Calculated properties

1. zirconium disilicide (ZrSi2) in Cmcm, no. 63, Zr excess of 0.2 at.%: PBEsol + dilute-defect thermodynamics (remark: the same calculation in r2SCAN missed its lab check on diffusion in compounds) effective activation energy at 300 °C of diffusion by the Si vacancy, formation plus migration (along a) 1.39 eV, effective activation energy at 300 °C of diffusion by the Si interstitial, formation plus migration (along a) 4.89 eV
2. amorphous InGaZnO4 with a low mass density of 5.53 g cm⁻³, In atom (bonded to 5 O at 2.05 to 2.22 Å), defect-free, melt-quenched sample 3: HSE06 on r2SCAN geometries (remark: such values missed their lab check, which had only other elements; a learned potential made the glass) quadrupole coupling C_Q of ¹¹⁵In 157 MHz